DFT results

crystal & space group & method & remark & relative energy vs. the P$\bar{6}$2m ordering with 67% heteroatomic pairs [meV/atom] \\
\hline
Ca3Ag3AsP2 & P-62c & DFT (LDA) & doubtful: it includes the strain energy of another functional's geometry & 4.589 \\